With PBE+D3(BJ), we obtain for BLiSe2 (No. 160) a ΔHf of -0.33 eV per atom. Calculations on vacancy-ordered double perovskite Cs2SnCl6 (Fm-3m) (+0.8% uniaxial strain along [001]) with DFT (PBEsol) yield an electron effective mass of 0.55 m_0.